First-principles data

Q: What does r2SCAN give for Ir7TcN16 [P1]?
A: The volume is 9.2 Å³ per atom.

Q: What does HSE06, as a correction to r2SCAN+rVV10 give for a (010) slab of Nb2MgO6 [Pbcn] (remark: about 0.7 eV less on a face of like energy)?
A: The ionisation energy by HSE06 is 8.54 eV and the electron affinity by HSE06 at the most stable face is 3.34 eV.

Q: What does r2SCAN+rVV10 give for a (110) slab of ordered Mg0.25Zn0.75Te [P-43m]?
A: The surface energy is 0.44 J/m².

Q: What does r2SCAN+rVV10 give for ordered HgTe0.8S0.2 [R3m]?
A: The magnetic moment is 0.00 μB per atom.

Q: What does r2SCAN+rVV10 give for ordered Zr0.5Ti0.5B2 [P6/mmm]?
A: The bulk modulus is 253 GPa.

Task: estimate the r2SCAN result for SnCu2BaS4 [P3121].
Answer: formation energy -0.97 eV per atom

Task: estimate the r2SCAN result for the neutral Va_N defect in ZnZr2N [P63/mmc] (N-rich).
Answer: formation energy 4.62 eV

Q: What does HSE06 give for InNaK2Sb2 [Cmce]?
A: The magnetic moment is 0.00 μB per atom.

Task: estimate the r2SCAN+rVV10 result for a (001) slab of ordered Sc2Se2.5S0.5 [C2/m].
Answer: surface energy 0.56 J/m²

Task: estimate the r2SCAN, against HSE06's band edges result for the Ni_Ga defect in CuAu-ordered In0.5Ga0.5P.
Answer: defect's acceptor level, above the valence-band top 0.54 eV and defect's deepest level, from the nearer band edge 0.54 eV

Q: What does r2SCAN give for W3Nb2Ta4 [I4/mmm]?
A: The density is 15.69 g/cm³, the energy above competing phases is 11 meV/atom, the cohesive energy is 7.68 eV/atom and the states at Fermi level is 0.96 per eV per atom.

Q: What does r2SCAN give for a (101) slab of Pt2ErSi2 [I4/mmm]?
A: The surface energy is 1.39 J/m².

Task: estimate the r2SCAN result for the neutral Va_N defect in ordered MgGe0.5Si0.5N2 [Pc].
Answer: change of the net moment by a vacancy 1 μB

Task: estimate the r2SCAN result for MoCu8Ag16P7Se32 [P1].
Answer: bulk modulus 41 GPa

Q: What does r2SCAN give for a (10-13) slab of CrTi2B6 [P6/mmm] (slab: large)?
A: The adsorption energy of H by r2SCAN is -0.92 eV, the adsorption energy of Cl by r2SCAN is -1.77 eV and the adsorption energy of H less that of Cl by r2SCAN is 0.86 eV.

Task: estimate the r2SCAN result for a (112) slab of ordered Mg0.8Cd0.2Ag [P4/mmm].
Answer: surface energy 1.01 J/m²

Task: estimate the r2SCAN result for a (103) slab of PtRe2Ti3 [P4/mmm].
Answer: work function 4.62 eV

Q: What does HSE06 give for Ca5Ge2N6 [C2/c]?
A: The magnetic moment is 0.00 μB per atom.

Q: What does r2SCAN give for Rb2Ga2B2P4O18H2 [P-1]?
A: The magnetic moment is 0.00 μB per atom.

Q: What does r2SCAN+rVV10 give for CdTl2Br8 [C2/m]?
A: The magnetic moment is 0.00 μB per atom.

Task: estimate the r2SCANh result for Ga8Zn16CuAg7S32 [I-42m].
Answer: calculated band gap with spin-orbit coupling 2.54 eV, density 4.40 g/cm³ and energy above competing phases 10 meV/atom

Task: estimate the r2SCAN+rVV10 result for BaCdSe2 [Pnma].
Answer: bulk modulus 41 GPa

Q: What does HSE06 give for Sb2Si3O9 [P63/m]?
A: The calculated least direct gap is 5.76 eV.

Q: What does r2SCAN+rVV10 give for a (100) slab of Bi3SbO7 [P-1] (against: water) (remark: from the mean of two faces 1.4 eV apart)?
A: The semilocal ionisation energy is 5.58 eV and the semilocal electron affinity is 2.72 eV.

Q: What does r2SCAN give for ZrBaN2 [P4/nmm]?
A: The volume is 18.3 Å³ per atom.

Q: What does r2SCAN+rVV10 give for Ge3VS8F48 [P-1]?
A: The formation energy is -2.13 eV per atom.

Task: estimate the r2SCAN result for Sr3Au8Sn3 [Pnnm].
Answer: formation energy -0.60 eV per atom

Q: What does r2SCAN+rVV10 give for SnAuCsSe3 [C2/m]?
A: The bulk modulus is 17 GPa.

Task: estimate the r2SCAN+rVV10, without spin-orbit coupling, at 300 K result for Li3BN2 [P42/mnm].
Answer: density-of-states mass of the electrons 1.74 mₑ and density-of-states mass of the holes 5.33 mₑ

Q: What does r2SCAN give for a (110) slab of Ga14Sr12O33 [I-4] (remark: perhaps lowered by a distortion)?
A: The surface energy is 0.91 J/m².

Q: What does r2SCAN+rVV10 give for ZnBaGeSe4 [Ama2]?
A: The density is 4.92 g/cm³, the energy above competing phases is -3 meV/atom and the cohesive energy is 3.80 eV/atom.
When it is measured, the density is 4.897 g/cm³ (orthorhombic, from X-ray cell).

Task: estimate the G0W0 with the Bethe-Salpeter equation (from r2SCAN) result for ZnMg2O3 [P-3m1].
Answer: energy of the lowest direct exciton by G0W0 and the Bethe-Salpeter equation 5.65 eV and calculated binding energy of the exciton that the optical gap counts 0.40 eV